Computed values

With RPBE on rescaled r2SCAN geometries, we obtain for a freestanding [10-10]-oriented nanowire, 0.45 nm in diameter, of NbSi<sub>2</sub> (space group #180) (9 atoms/cell, cell formula Nb<sub>3</sub>Si<sub>6</sub>) (remark: not checked against measurements; partly reconstructed from the ideal cut) an excess energy with respect to bulk at 0 K of 1.496 eV atom⁻¹ and an excess energy per unit nominal surface area at 0 K of 1.81 J/m².

Calculations on a freestanding [110]-oriented nanowire, 0.55 nm in diameter, of CoSi (space group #198) (14 atoms/cell, cell formula Co<sub>7</sub>Si<sub>7</sub>) with PBEsol on rescaled r2SCAN geometries (remark: not checked against measurements; partly reconstructed from the ideal cut) yield an excess energy with respect to bulk at 0 K of 1.387 eV atom⁻¹ and an excess energy per unit nominal surface area at 0 K of 2.90 J/m².

Calculations on an unsupported 0.67-nm-thick nanosheet with (110) faces, made of Mo (space group #229) (number of atomic layers N = 3) with DFT (r2SCAN) (remark: not checked against measurements) yield an excess energy with respect to bulk at 0 K of 0.914 eV atom⁻¹ and an excess energy per unit nominal surface area at 0 K of 3.12 J/m².

With DFT (r2SCAN), we obtain for a free-standing 1.05 nm thick (110) film of RhAl (space group Pm-3m) (5 atomic layers) (remark: not checked against measurements) an excess energy with respect to bulk at 0 K of 0.315 eV atom⁻¹ and an excess energy per unit nominal surface area at 0 K of 2.01 J/m².